First-principles data

Formula  System  Method  Remark  min. harmonic freq. in the band [cm^-1]  Harmonic frequency ω of the band's highest-frequency mode [cm^-1]
amorphous SiO2 surface with 4.1 OH groups per nm²  band of the symmetric C-H stretch of CH3 bonded to O (3 modes per cell) at the reacting site before the step O-H* + O-Hf(OMe)3* → (O)2Hf(OMe)2* + MeOH (earlier: Hf(OMe)4 monomer binds at O-H and loses OMe as MeOH), in-plane cell area of 1.5 nm²  r2SCAN+rVV10  such values missed their lab check in r2SCAN+rVV10; one small patch, and a learned potential made the glass  2978  2985